{"compound": "clean wurtzite ZnO(101̄0)", "system": "surface O atom (bonded to 3 Zn, and to Ga of the adsorbate; 0.1 Å above the adsorbate-free surface's top heavy atom; one of 2 alike) beside the adsorbed product of the step GaMe3 → GaMe2* + Me*, coverage = 0.75/nm2", "method": "HSE06 ΔSCF on r2SCAN+rVV10 geometries", "remark": "its lab check passed, but had no case like this; the product may have lower forms", "O 1s core-level binding energy (CLBE, from the surface's pre-adsorption vacuum level, aligned to one measured peak) [eV]": 535.16, "oxygen 1s core-electron binding energy shift (ΔCEBE) from the same level in the substrate [eV]": -0.21}
{"compound": "product complex of the gas-phase protolysis Ir(MeCp)(cod) + N2H4 → Ir(NH2NH)(cod) + MeCpH", "system": "singlet; MeCpH: 1-methylcyclopentadiene, cod: 1,5-cyclooctadiene", "method": "ωB97X-D3(BJ)", "entropy minus the summed entropies of the isolated reactants, all at 1 bar and 298 K [J/(mol K)]": -194.0, "sum of Hirshfeld charges on the atoms of the first reactant [e]": -0.06}
{"compound": "amorphous Ga-Zn-O with Ga:Zn = 2:1", "system": "Zn atom (bonded to 4 O; to 3 O without the defect; 2.97 Å from the defect) at interstitial H (charge -1; as H on metal; nearest metals Ga at 1.6 Å, Ga at 2.7 Å, Zn at 3.0 Å, Zn at 3.0 Å and Ga at 3.1 Å)", "method": "LAK on r2SCAN geometries", "remark": "such values missed their lab check; a learned potential made the glass; usually not the lowest form at this charge", "⁶⁷Zn quadrupole coupling constant (C_Q) [MHz]": -7.4}
{"compound": "HfZrO4", "space_group": "Pc", "system": "Si on Hf's site next to interstitial O, polar orthorhombic phase, Hf and Zr in alternate (001) planes, charge +2, at a 4-fold site of O, C1 symmetry, atom: the defect's O with the shorter distance to its nearest O, with 1 O, 1 Si and 1 Zr as neighbours", "method": "r2SCAN", "highest local vibrational mode (LVM) frequency with only this atom allowed to move [cm^-1]": 674, "Einstein wavenumber along the intermediate principal axis (all other atoms fixed) [cm^-1]": 587, "lowest principal Einstein frequency of the atom with the rest of the lattice held fixed [cm^-1]": 289}
{"compound": "rutile SnO₂", "space_group": "P4₂/mnm", "system": "nearest-neighbor N(O)–Sb(Sn) pair, charge 0, Cs symmetry, local vibrational mode: the only one", "method": "r2SCAN", "remark": "its lab check passed, but had no case like this", "harmonic vibrational frequency [cm^-1]": 873, "harmonic frequency ω with nitrogen-15 substituted for the defect's nitrogen-14 atom [cm^-1]": 848, "vibrational frequency in the harmonic approximation with one nearby O labelled as ¹⁸O rather than ¹⁶O [cm^-1]": 870}
{"compound": "a-In–Ga–Zn–O with cation ratio In:Ga:Zn = 5:1:3", "system": "In atom (with a share of the trapped electrons; neighbours O at 2.12, 2.15, 2.17 and 2.21 Å; nearest metal In at 2.91 Å; 3.73 Å from the defect) at an O vacancy holding one H (charge -1; as H on metal; the missing O was bonded to 2 In and 2 Zn; nearest metals Zn at 1.7 Å, Zn at 2.0 Å, In at 2.3 Å, In at 2.4 Å and Ga at 3.5 Å)", "method": "HSE06 on r2SCAN geometries", "remark": "such values missed their lab check, which had only other elements; a learned potential made the glass; it may ionize in a larger cell; metals trap two of the electrons, and in HSE06 such forms are almost never as stable as charge +1", "¹¹⁵In nuclear quadrupole coupling constant (C_Q) [MHz]": -108, "electric field gradient asymmetry parameter": 0.25}
{"compound": "ZrSiO4", "space_group": "I41/amd", "system": "interstitial Cu, in the lowest form on its migration path", "method": "PBEsol", "remark": "not checked against measurements", "relaxation volume at charge +2, Fermi level at the top of the valence band [Å³]": 7.8, "relaxation volume ΔV_rel of the +2 charge state, Fermi energy at the conduction band edge [Å³]": 16.1}
{"compound": "amorphous In-Ga oxide (In:Ga = 1:1)", "system": "Ga atom (neighbours O at 1.89, 1.90, 1.92 and 1.92 Å; H at 1.74 Å; nearest metal In at 2.97 Å; 1.74 Å from the defect) at interstitial H (charge -1; as H on metal; nearest metals Ga at 1.7 Å, In at 1.9 Å, Ga at 2.9 Å, Ga at 3.0 Å and In at 3.5 Å)", "method": "LAK on r2SCAN geometries", "remark": "such values missed their lab check; a learned potential made the glass; usually not the lowest form at this charge", "⁷¹Ga quadrupole coupling C_Q (eQV_zz/h) [MHz]": 9.9, "electric field gradient asymmetry parameter": 0.37}
{"compound": "SiMe3Cl adsorbed on GaN(0001), with three F for every four top Ga atoms", "system": "adsorbed as the whole molecule, 0.95 per square nanometre", "method": "r2SCAN+rVV10", "remark": "not checked against measurements; the slab has an unscreened polarization field; at best metastable, as a reacted form is lower in r2SCAN+rVV10; a bond of the surface opens", "adsorption energy, negative when adsorption is favourable [eV]": -1.39}
{"compound": "bulk CrF3", "space_group": "R-3c", "system": "etch reaction CrF3(s) + Hhfac(g) → CrF2(hfac)(g) + HF(g)", "method": "rev-vdW-DF2//r2SCAN+rVV10", "remark": "only r2SCAN+rVV10 has a lab check's verdict", "ΔE_overall per atom removed [eV]": 2.37}
{"compound": "4H-SiC(000-1), with one H on each top C atom, after adsorbing 4.1 HCl per nm²", "system": "0.98 nm² cell", "method": "HSE06//r2SCAN+rVV10", "remark": "a rebuilt layer, which a real surface needn't reach; on the hexagonally stacked one of this polytype's two terraces; r2SCAN+rVV10 missed its lab check on level shifts", "vacuum potential energy step change from the unmodified surface, relative to the deep-slab potential [eV]": 1.40}
{"compound": "amorphous In-Ga-Zn oxide (In:Ga:Zn = 2:1:3)", "system": "O atom (bonded to 2 In and 1 Ga; 3.80 Å from the defect) at interstitial H (charge -1; as a hydroxyl; nearest metals Zn at 2.4 Å, Ga at 2.5 Å, Ga at 2.5 Å, Ga at 2.6 Å and Zn at 3.3 Å)", "method": "LAK on r2SCAN geometries", "remark": "such values missed their lab check; a learned potential made the glass; metals trap two of the electrons, and in HSE06 such forms are almost never as stable as charge +1; includes a lasting rearrangement of the glass", "¹⁷O quadrupolar coupling constant C_Q [MHz]": 4.80}
{"compound": "BAs", "space_group": "F4̄3m", "system": "tensile loading in the [210] direction, uniaxial stress state", "method": "r2SCAN", "σ_true (tension, ε = 1%) [GPa]": 2.90, "σ_true (tension, ε = 2.5%) [GPa]": 7.07, "σ_true (tension, ε = 5%) [GPa]": 13.4, "σ_true (tension, ε = 7.5%) [GPa]": 19.0, "σ_true (tension, ε = 10%) [GPa]": 23.8, "σ_true (tension, ε = 12.5%) [GPa]": 27.8}
{"compound": "amorphous In-Ga-O with In:Ga = 2:1", "system": "O atom (bonded to 3 In and 1 Ga; 3.53 Å from the defect) at an O vacancy holding two H (charge +2; as one H on metal and a hydroxyl; the missing O was bonded to 1 In and 2 Ga; nearest metals Ga at 1.8 Å, Ga at 2.0 Å, In at 2.6 Å, In at 3.3 Å and In at 3.3 Å)", "method": "HSE06 on r2SCAN geometries", "remark": "such values missed their lab check; a learned potential made the glass; includes a lasting rearrangement of the glass", "¹⁷O quadrupolar coupling constant C_Q [MHz]": -3.83}
{"compound": "α-Al₂O₃", "system": "point defect Te(O), spin-polarized, total moment 1 μB at charge state +5 and 0 μB at charge state +4, not the lowest-energy structure but a metastable one at charge state +4", "method": "DD-r2SCAN", "remark": "it has rearranged away from the named sites; an unsure charge correction; such values missed their lab check", "vertical emission energy for radiative capture of an electron by the defect in charge state +5 [eV]": 5.87, "vertical excitation energy from the defect level to the CBM, initial charge state +4 [eV]": 8.61, "vertical transition energy for radiative hole capture, initial charge state +4 [eV]": 1.54, "vertical photoionisation energy for hole release from charge state +5 [eV]": 4.28}
{"compound": "gaseous WO(NMe2)", "system": "name: (dimethylamido)oxotungsten", "method": "binary-encounter-Bethe (BEB) theory on Hartree-Fock orbitals with an ωB97M-V threshold", "remark": "not checked against measurements", "total electron-impact ionization cross section at 8 eV [Å²]": 0.0209, "total electron-impact ionization cross section at 10 eV [Å²]": 0.327, "total electron-impact ionization cross section at 12 eV [Å²]": 0.895, "total electron-impact ionization cross section at 15 eV [Å²]": 2.11}
{"compound": "Nb₂N", "space_group": "P3̄1m", "system": "beryllium diffusion via vacancies, on the Nb sublattice, in a pair with one Nb vacancy", "method": "PBEsol on r2SCAN geometries", "remark": "the same calculation in r2SCAN missed its lab check", "diffusion activation energy at constant vacancy concentration [eV]": 2.32}
{"compound": "one Nb atom on free-standing pristine monolayer 1T-PtS2", "system": "where it lands", "method": "r2SCAN+rVV10", "remark": "this method missed its lab check", "atom–sheet distance, measured from the sheet's mid-plane [Å]": 0.71}
{"compound": "amorphous In-Ga oxide (In:Ga = 3:1)", "system": "Ga atom (neighbours O at 1.91, 1.94, 2.01 and 2.11 Å; H at 1.60 Å; nearest metal Ga at 3.11 Å; 1.6 Å from the defect) at interstitial H (charge -1; as H on metal; nearest metals Ga at 1.6 Å, Ga at 2.9 Å, In at 2.9 Å, In at 3.0 Å and Ga at 3.2 Å)", "method": "r2SCAN", "remark": "not checked against measurements; a learned potential made the glass; usually not the lowest form at this charge; without the cell's charged background, about 0.2 eV higher per unit of positive charge; with the core hole its sign may differ", "initial-state gallium 1s core-electron binding energy minus its mean value in the film without defects [eV]": -0.40, "Ga 1s binding energy shift without final-state effects, relative to the same atom in the absence of the defect [eV]": -0.61}
{"compound": "amorphous form of Ga₂O₃", "system": "O atom (bonded to 3 Ga; 2.57 Å from the defect) at an O vacancy (charge 0; the missing O was bonded to 3 Ga; nearest metals Ga at 2.1 Å, Ga at 2.1 Å, Ga at 2.3 Å, Ga at 3.0 Å and Ga at 3.2 Å)", "method": "r2SCAN", "remark": "not checked against measurements; a learned potential made the glass; with the core hole its sign may differ", "initial-state oxygen 1s core-electron binding energy minus its mean value in the film without defects [eV]": 0.69, "O 1s binding energy shift without final-state effects, relative to the same atom in the absence of the defect [eV]": 0.50}
{"compound": "polar orthorhombic (Pca21) ZrO2 with La on 3.12% of the cation sites, Sc on 3.12% of the cation sites and compensating vacancies on 1.56% of the O sites", "system": "stress-free, one quasi-random Zr30LaScO63 cell, uniform polarization reversal with oxygen crossing the cation planes, through Pbcm", "method": "LDA", "remark": "the same calculation in r2SCAN+rVV10 missed its lab check; real films switch at far lower fields", "intrinsic coercive field for forward switching, from the steepest slope of the energy path [MV/cm]": 14.8, "Ec (intrinsic, max. path slope, backward) [MV/cm]": 15.1}
{"compound": "Pb diffusion along the Σ5 (310)[001] symmetric tilt grain boundary in fcc Rh", "method": "RPBE", "remark": "the same calculation in r2SCAN missed its lab check", "Arrhenius activation energy for diffusion along [001], including any point-defect formation term [eV]": 1.99, "Arrhenius activation energy for diffusion along [13̄0], including any point-defect formation term [eV]": 2.17}
{"compound": "0°-aligned CdCl₂-on-HfSe₂ heterobilayer in the AbC AbC registry", "system": "stacking listed bottom to top, anions in uppercase, layers strained to a common in-plane lattice constant", "method": "LDA", "remark": "not checked against measurements", "VBM relative to the vacuum level above [eV]": -5.551, "CBM vs. vacuum (top surface) [eV]": -5.176}
{"compound": "reaction TiCpCl3* + H* → TiCl3* + CpH* on Si/Ti-terminated C54-TiSi2(131) (axes a < b < c)", "method": "optB88-vdW//rev-vdW-DF2", "remark": "this method puts whole depositions too far uphill", "reaction energy with each species adsorbed separately [eV]": -0.72}